Cu2 In2 O5 [Pna2_1, No. 33] / DFT (r2SCAN) / highest phonon frequency: 636 cm-1 / highest longitudinal phonon frequency at gamma: 636 cm-1 / mean phonon frequency: 325 cm-1 / Debye temperature of the mean phonon frequency: 623 K / widest phonon gap: 30 cm-1 / zero point energy: 60.4 meV/atom
Cu1 O4 U1 [P2_1/c, No. 14] / DFT (r2SCAN) / rms displacement along one axis at 298 K (Cu): 0.084 Å / rms displacement along one axis at 298 K (U): 0.063 Å / rms displacement along one axis at 298 K (O): 0.098 Å
As1 Co1 S1 [Pmn2_1, No. 31] / r2SCAN with spin–orbit coupling (remark: The undoped crystal's own electrons and holes change the coefficient by 10 μV/K or more up to 10¹⁹ per cm³ at 300 K, up to 10²⁰ at 600 K and up to 10²⁰ at 900 K, and the second set's often at heavier doping and lower temperature too. Those values hang on the gap, and on giving electrons and holes the same relaxation time. r2SCAN usually makes a gap too narrow. HSE06 gives these bands a gap of 0.78 eV) / undoped Seebeck coefficient with scattering by density of states (300 K): 138 μV/K / undoped Seebeck coefficient with scattering by density of states (600 K): 105 μV/K / undoped Seebeck coefficient with scattering by density of states (900 K): 90 μV/K
Al1 La3 S7 V1 [P6_3, No. 173] / DFT (r2SCAN) / nearest neighbours (Al–S): 2.22 Å / nearest neighbours (V–S): 2.53 Å / nearest neighbours (La–S): 2.89 Å
Mg1 O3 Pb1 [R3c, No. 161], 600 K / DFT (r2SCAN) / frequency below which heat is carried (50%): 59 cm-1 / frequency below which heat is carried (90%): 125 cm-1
Ge1 Pd1 Se3 [C2/m, No. 12], 300 K / r2SCAN+rVV10 / median speed (heat carriers along the worst direction): 0.76 km/s / median lifetime (heat carriers along the worst direction): 27 ps
alpha-Ba2P2O7 / hybrid DFT (HSE06) / electronic permittivity: 2.55 / refractive index: 1.60 / birefringence: 0.004 / reflectance below the gap: 0.053 / electronic polarisability: 14.8 Å³ per formula unit
Sr2Cu2SeSF2 [P4mm] / hybrid DFT (HSE06) / electronic permittivity: 4.75 / refractive index: 2.18 / birefringence: 0.309 / reflectance below the gap: 0.138 / electronic polarisability: 18.5 Å³ per formula unit